DFT results

Q: What does DFT-r2SCAN give for YAgO in P4/nmm?
A: The imaginary part of the interband dielectric function at 3 eV is 4.8 and the imaginary part of the interband dielectric function at 5 eV is 3.7.

Task: estimate the DFT-r2SCAN result for AgFeZr2 in P4/mmm, no. 123.
Answer: imaginary part of the interband dielectric function at 3 eV 13 and imaginary part of the interband dielectric function at 5 eV 8.1

Q: What does DFT-r2SCAN give for AgCuLa2Si2 in P-6m2, no. 187?
A: The imaginary part of the interband dielectric function at 3 eV is 11 and the imaginary part of the interband dielectric function at 5 eV is 9.0.

Q: What does DFT-r2SCAN give for AlRuNiV in F-43m, no. 216?
A: The imaginary part of the interband dielectric function at 3 eV is 26 and the imaginary part of the interband dielectric function at 5 eV is 8.4.

Q: What does DFT-r2SCAN give for Tc2RaP2 in I4/mmm, no. 139?
A: The imaginary part of the interband dielectric function at 0.5 eV is 17, the imaginary part of the interband dielectric function at 0.75 eV is 16, the imaginary part of the interband dielectric function at 1 eV is 20, the imaginary part of the interband dielectric function at 1.25 eV is 18, the imaginary part of the interband dielectric function at 1.5 eV is 17 and the imaginary part of the interband dielectric function at 2 eV is 12.

Q: What does DFT-r2SCAN give for SnGa3Sr in Imm2, no. 44?
A: The imaginary part of the interband dielectric function at 0.5 eV is 29, the imaginary part of the interband dielectric function at 0.75 eV is 19, the imaginary part of the interband dielectric function at 1 eV is 19, the imaginary part of the interband dielectric function at 1.25 eV is 22, the imaginary part of the interband dielectric function at 1.5 eV is 21 and the imaginary part of the interband dielectric function at 2 eV is 25.

Q: What does DFT-r2SCAN give for MgPd5Si2 in Immm?
A: The imaginary part of the interband dielectric function at 3 eV is 9.1 and the imaginary part of the interband dielectric function at 5 eV is 5.8.

Task: estimate the DFT-r2SCAN result for Pt5GeSb in P4/mmm, no. 123.
Answer: imaginary part of the interband dielectric function at 0.5 eV 40, imaginary part of the interband dielectric function at 0.75 eV 26, imaginary part of the interband dielectric function at 1 eV 22, imaginary part of the interband dielectric function at 1.25 eV 29, imaginary part of the interband dielectric function at 1.5 eV 35 and imaginary part of the interband dielectric function at 2 eV 35

Q: What does DFT-r2SCAN give for YCu2In in Pmma?
A: The imaginary part of the interband dielectric function at 3 eV is 11 and the imaginary part of the interband dielectric function at 5 eV is 7.1.

Task: estimate the DFT-r2SCAN result for CrTa3 in Immm, no. 71.
Answer: imaginary part of the interband dielectric function at 0.5 eV 50, imaginary part of the interband dielectric function at 0.75 eV 40, imaginary part of the interband dielectric function at 1 eV 37, imaginary part of the interband dielectric function at 1.25 eV 30, imaginary part of the interband dielectric function at 1.5 eV 25 and imaginary part of the interband dielectric function at 2 eV 21

Q: What does r2SCAN+rVV10 give for Sn4SbSe3 in I4/mmm, no. 139?
A: The imaginary part of the interband dielectric function at 0.5 eV is 38, the imaginary part of the interband dielectric function at 0.75 eV is 35, the imaginary part of the interband dielectric function at 1 eV is 39, the imaginary part of the interband dielectric function at 1.25 eV is 44, the imaginary part of the interband dielectric function at 1.5 eV is 44 and the imaginary part of the interband dielectric function at 2 eV is 33.

Q: What does DFT-r2SCAN give for In5AgCa2 in I4/mmm, no. 139?
A: The imaginary part of the interband dielectric function at 3 eV is 4.8 and the imaginary part of the interband dielectric function at 5 eV is 4.5.